HSE06 predicts that a Be2Hf(11-20) slab [P6/mmm] (11.3 Å film) has a density of states within about 0.2 eV of the Fermi energy of 0.616 states/eV per atom.
OFR2 gives a Sc3Pd2Al3Si(10-10) slab [P-62m] (18.4 Å film) a density of states within about 0.2 eV of the Fermi energy of 0.460 states/eV per atom.
rMS-RPBEl predicts that a BaPt2In(10-10) slab [P63/mmc] (12.0 Å film) has a density of states within about 0.2 eV of the Fermi energy of 0.552 states/eV per atom.
HISS gives a Ru2AgCu3(010) slab [Amm2] (6.3 Å film) a density of states within about 0.2 eV of the Fermi energy of 0.291 states/eV per atom.
BLYP predicts that the (110) surface plane of calcium iridate (CaIrO3) [Cmcm] (6.0 Å film) has a density of states within about 0.2 eV of the Fermi energy of 0.476 states/eV per atom.
r²SCAN predicts that FeCo2Pt [I-4m2] has a density of states within about 0.2 eV of the Fermi energy of 0.716 states/eV per atom, an average band velocity magnitude at EF of 3.993 10⁵ m/s, a spin polarisation of the electronic states near the Fermi level of -63.27 % and a maximum spin magnetic moment on a single atom of 3.120 μ_B.
PBEsol gives an IrPdGe2(100) slab [Pmn21] (3.6 Å film) a density of states within about 0.2 eV of the Fermi energy of 0.653 states/eV per atom.
r2SCAN+rVV10 predicts that Ta2Co2Al [P4/mbm] has a density of states within about 0.2 eV of the Fermi energy of 0.575 states/eV per atom.